Calculated properties

formula; space group; method; result
Au₄YGd₃; Pmm2; r2SCAN meta-GGA; ρλ product along the least favorable axis 25.6 ×10⁻¹⁶ Ω m²
Cu3TaS4; Pmn21; r2SCAN meta-GGA; energy spacing of the two uppermost valence bands 0.44 eV
GaMg₄Y₅; P4/mmm; r2SCAN meta-GGA; "magnetization 0.039 T; spin polarisation at the Fermi level 8 %"
Ga₅Cu₂Ca; Immm; r2SCAN meta-GGA; atomic volume 17.0 Å³ per atom
Mn₂Cu₂O₇; Fdd2; r²SCAN+U; "Vzz at the Cu nucleus -14.7 ×10²¹ V/m²; Cu quadrupolar asymmetry parameter ηQ 0.04; Cu NQCC (absolute value) 78.3 MHz; highest NQR transition frequency for Cu 39.2 MHz; Vzz at the Mn nucleus -2.45 ×10²¹ V/m²; Mn quadrupolar asymmetry parameter ηQ 0.35"
Zn₂NiLa₅; Pbam; r2SCAN meta-GGA; "lightness (L*) 83; a* -4; color parameter b* 6; C*ab 7"
Ba3Sr5Ti8O24; P4/mmm; r2SCAN meta-GGA; "E_hull 5 meV per atom; E_coh 6.45 eV/atom; ρ 5.49 g/cm^3"
MnCeRb₂O₄; P2/m; r²SCAN+U; "stiffness coefficient c44 32.3 GPa; stiffness coefficient c55 30.2 GPa; stiffness coefficient c66 29.9 GPa; stiffness coefficient c15 -5.8 GPa; stiffness coefficient c25 -2.8 GPa; stiffness coefficient c35 -3.2 GPa"
TaSiTe; P4/nmm; r²SCAN+rVV10; "minimum Si–Si interatomic distance 2.49 Å; Ta–Si nearest-neighbor distance 2.63 Å; Ta–Te nearest-neighbor distance 2.88 Å"
C10H15N3O4; Pc; r²SCAN+rVV10; atomic volume 8.7 Å³ per atom
Sr3Be2O5; P21/c; r2SCAN meta-GGA; bandgap (r2SCAN, SOC not included) 4.54 eV
NiPO₄; C2; r²SCAN+U; μ_Ni 1.17 Bohr magnetons